At the r2SCAN level, TcTa8 (I4/mmm) shows a L* of 75, a color coordinate a* of 1, a CIELAB b* of -3 and a C* of 3.

At the r2SCAN level, Mg4PdSn2 (Cmmm) shows a L* of 80, a color coordinate a* of -1, a CIELAB b* of -4 and a C* of 4.

According to r2SCAN+rVV10, Y5PTe5 (C2/m) has a L* of 56, a color coordinate a* of -1, a CIELAB b* of -9 and a C* of 9.

At the r2SCAN level, Ti2NiSb (P21/m) shows a L* of 76, a color coordinate a* of 1, a CIELAB b* of 2 and a C* of 2.

At the r2SCAN level, Fe4TiY (F-43m) shows a L* of 81, a color coordinate a* of 5, a CIELAB b* of 3 and a C* of 6.

At the r2SCAN level, VFeRh4Zn2 (P4/mmm) shows a L* of 82, a color coordinate a* of 0.00, a CIELAB b* of -4 and a C* of 4.

At the r2SCAN level, ScZrCu4Al2 (P4/mmm) shows a L* of 72, a color coordinate a* of 4, a CIELAB b* of 10 and a C* of 11.

At the r2SCAN level, HfWGa (Pmmn) shows a L* of 75, a color coordinate a* of 1, a CIELAB b* of -3 and a C* of 3.

At the r2SCAN level, Sn2BaGe2 (I4/mmm) shows a L* of 83, a color coordinate a* of 1, a CIELAB b* of 1 and a C* of 1.

According to r2SCAN, Pd6PtIn2 (Fmmm) has a L* of 81, a color coordinate a* of 1, a CIELAB b* of 5 and a C* of 5.

At the r2SCAN level, PdNb6Ta5 (Immm) shows a L* of 83, a color coordinate a* of -1, a CIELAB b* of 7 and a C* of 7.

According to r2SCAN, La4CoBi (C2/m) has a L* of 76, a color coordinate a* of 1, a CIELAB b* of 1 and a C* of 2.

At the r2SCAN level, Ru3NbSc2 (Cmmm) shows a L* of 79, a color coordinate a* of 1, a CIELAB b* of 1 and a C* of 2.

According to r2SCAN, PtIrZrSc (F-43m) has a L* of 71, a color coordinate a* of 18, a CIELAB b* of 20 and a C* of 27.

According to r2SCAN, Ga3Pt3Ni2 (P6_3/mcm) has a L* of 77, a color coordinate a* of 4, a CIELAB b* of 6 and a C* of 8.

At the r2SCAN level, TaRhB2 (Pnma) shows a L* of 80, a color coordinate a* of 1, a CIELAB b* of 6 and a C* of 6.

According to r2SCAN, Mg5Pt6Ga (Immm) has a L* of 81, a color coordinate a* of 2, a CIELAB b* of 2 and a C* of 3.

According to r2SCAN, Au8InGe2 (C2/m) has a L* of 88, a color coordinate a* of 0.00, a CIELAB b* of 2 and a C* of 2.

At the r2SCAN level, AlZr4 (I4/m) shows a L* of 81, a color coordinate a* of -1, a CIELAB b* of 1 and a C* of 1.

At the r2SCAN level, CuPtCoTi (Pmmm) shows a L* of 85, a color coordinate a* of 0.00, a CIELAB b* of 2 and a C* of 2.

At the r2SCAN level, NaCl-type YbP shows a L* of 60, a color coordinate a* of 2, a CIELAB b* of 1 and a C* of 2.

At the r2SCAN level, InY3C (Pm-3m) shows a L* of 72, a color coordinate a* of 4, a CIELAB b* of -8 and a C* of 9.

According to r2SCAN, InRh2Mg3 (Cmmm) has a L* of 76, a color coordinate a* of -1, a CIELAB b* of 11 and a C* of 11.

At the r2SCAN+rVV10 level, Sb2AsSe (Cm) shows a L* of 82, a color coordinate a* of -1, a CIELAB b* of 0.00 and a C* of 1.